{"formula": "bare tungsten(110)", "case": "bis(acetylacetonato)dioxomolybdenum adsorbed on a full inhibitor layer of (dimethylamino)trimethylsilane (bound by SiMe3(NMe2) → SiC5H14N* + ½ H2; 2.0 per nm²), 10 Pa gas pressure, 1.48 nm² cell", "xc": "transition-state theory on r²SCAN+rVV10", "remark": "not checked against measurements; the inhibitors move aside, over an unknown barrier; with estimated vibrations", "log10 of the equilibrium site occupancy (fraction of sites) by the intact molecule at 250 °C, neglecting reactions": 0.0}
{"formula": "a-HfO₂ (6.7 OH/nm²)", "case": "reaction O-H* + HfCl4 → O-HfCl3* + HCl at a full inhibitor layer of 1-hexyne (bound by BuCCH + OH* → C6H9* + H2O; 5.0 per nm²), less one molecule per cell,, 10 Pa gas pressure, 1.19 nm² cell", "xc": "transition-state theory on rev-vdW-DF2//r²SCAN+rVV10", "remark": "not checked against measurements; from a constrained structure, not a true saddle; one patch of a glass that a learned potential made; the separated products may be too high; the true top may be higher; with estimated vibrations", "log₁₀ of the net reaction rate per surface site (s⁻¹) at 150 °C, side reactions ignored": -0.9, "log₁₀ of the net reaction rate per surface site (s⁻¹) at 250 °C, side reactions ignored": -0.9, "log₁₀ of the net reaction rate per surface site (s⁻¹) at 350 °C, side reactions ignored": -1.0}